First-principles data

| Formula | Symmetry | Method | Result |
|---|---|---|---|
| NaInPb6 | Fm-3m | r2SCAN meta-GGA | density 9.62 g/cm³; energy above competing phases 13 meV/atom; cohesive energy 2.62 eV/atom; states at Fermi level 0.40 per eV per atom |
| Th4MoRuC4 | Cmmm | r2SCAN meta-GGA | volume 18.6 Å³ per atom |